r2SCAN meta-GGA run on B19 MoIr (Pmma) finished: Mo 4d partial density of states at the Fermi level per eV per Mo atom = 0.71, Ir 5d partial density of states at the Fermi level per eV per Ir atom = 0.42
r2SCAN meta-GGA run on HoIrSi3 (#107) finished: Ho 5d partial density of states at the Fermi level per eV per Ho atom = 0.22, Ir 5d partial density of states at the Fermi level per eV per Ir atom = 0.22, Si 3p partial density of states at the Fermi level per eV per Si atom = 0.18
r2SCAN meta-GGA run on Mg4AgGa (#12) finished: Ag 4d partial density of states at the Fermi level per eV per Ag atom = 0.032, Ga 4s partial density of states at the Fermi level per eV per Ga atom = 0.089, Ga 4p partial density of states at the Fermi level per eV per Ga atom = 0.42
r2SCAN+rVV10 run on La2SbTe (#59) finished: La 5d partial density of states at the Fermi level per eV per La atom = 0.65, La 4f partial density of states at the Fermi level per eV per La atom = 0.13, Sb 5s partial density of states at the Fermi level per eV per Sb atom = 0.003, Sb 5p partial density of states at the Fermi level per eV per Sb atom = 0.089, Te 5s partial density of states at the Fermi level per eV per Te atom = 0.003, Te 5p partial density of states at the Fermi level per eV per Te atom = 0.058